Simulation summary

## orthorhombic Cs2BeSiS4 [No. 22]
PBE results
formation energy: -1.16 eV/atom